Computed values

DFT-PBEsol predicts that Bi substituting for Si (4-fold site) in SnSi3CGe3 (space group Amm2) (1-in-12 replacement) has a D(E) averaged from about 0.4 eV below to about 0.4 eV above E_F of 0.284 states/eV per atom.
r2SCAN+D3(BJ)-ATM predicts that a neutral In vacancy (site 3 of 4) in Au3Ag5In4 (space group P3m1) (supercell of 48 atoms) has a D(E) averaged from about 0.4 eV below to about 0.4 eV above E_F of 0.280 states/eV per atom.
DFT-r2SCAN gives Fe substituting for Ni in CoNi2CuAl4 (space group R-3m) (1-in-8 replacement) a D(E) averaged from about 0.4 eV below to about 0.4 eV above E_F of 0.366 states/eV per atom.
mBEEF gives Zn2SeO3 (space group Pn-3m) a D(E) averaged from about 0.4 eV below to about 0.4 eV above E_F of 0.810 states/eV per atom.
r2SCAN+SOC gives TaNiSi (space group Pnma) a D(E) averaged from about 0.4 eV below to about 0.4 eV above E_F of 0.548 states/eV per atom.
DFT-r2SCAN predicts that Pd substituting for Cu in MgYCu2 (space group Fm-3m) (3.12% Pd-doped) has a D(E) averaged from about 0.4 eV below to about 0.4 eV above E_F of 0.605 states/eV per atom.
DFT (LDA) predicts that a neutral Sn-on-In antisite in Zr2InSn (space group P4/mmm) (32-atom cell) has a D(E) averaged from about 0.4 eV below to about 0.4 eV above E_F of 0.580 states/eV per atom.
HSE06+D3(BJ) predicts that a neutral Se vacancy (site 5 of 5) in NbW3S3Se5 (space group Cm) (supercell of 24 atoms) has a D(E) averaged from about 0.4 eV below to about 0.4 eV above E_F of 0.119 states/eV per atom.
DFT-r2SCAN predicts that a neutral Si vacancy (site 3 of 3) in Ca2Ni3ZnSi4 (space group P-4m2) (supercell of 30 atoms) has a D(E) averaged from about 0.4 eV below to about 0.4 eV above E_F of 0.454 states/eV per atom.
DFT (LDA) gives Ba3Bi4O12 (space group Im-3) a D(E) averaged from about 0.4 eV below to about 0.4 eV above E_F of 0.086 states/eV per atom.
vdW-DF-cx gives Zr2AgS4 (space group Fd-3m) a D(E) averaged from about 0.4 eV below to about 0.4 eV above E_F of 0.410 states/eV per atom.
mBEEF gives Te substituting for S (4-fold site) in RuCo8S8 (space group I4/mmm) (1-in-16 replacement) a D(E) averaged from about 0.4 eV below to about 0.4 eV above E_F of 0.482 states/eV per atom.